Simulation summary

compound & symmetry & theory & spin polarization P of the electric current [%] \\
\hline
Na$_{5}$Ce$_{3}$O$_{8}$ & R$\bar{3}$m & r²SCAN+U & 100 \\
Cs$_{2}$RaZn$_{3}$F$_{12}$ & R$\bar{3}$m & r2SCAN meta-GGA & -100 \\
Ca$_{2}$RhO$_{3}$ & Immm & r2SCAN meta-GGA & -99 \\
Rb3MnNp2Te6 & C2/m & r²SCAN+rVV10 & 100 \\
Cs2NaNiBr6 & P-3m1 & r²SCAN+U+rVV10 & 100 \\
K$_{3}$LiU$_{2}$Se$_{6}$ & C2/m & r²SCAN+rVV10 & 100 \\
RbTl$_{3}$Mn$_{2}$Cl$_{9}$ & P$\bar{3}$m1 & r²SCAN+U+rVV10 & 100 \\
Rb$_{3}$PaU$_{3}$S$_{8}$ & R$\bar{3}$m & r²SCAN+rVV10 & 100 \\
Na$_{2}$Ag$_{3}$Br$_{8}$ & C2/m & r²SCAN+rVV10 & 3 \\
Cs$_{3}$IBr & P2$_{1}$/m & r²SCAN+rVV10 & 27 \\
Sr$_{2}$SeBr$_{2}$F & Ibam & r²SCAN+rVV10 & -6 \\
RbIr(PO$_{4}$)$_{2}$ & R$\bar{3}$ & r2SCAN meta-GGA & -100 \\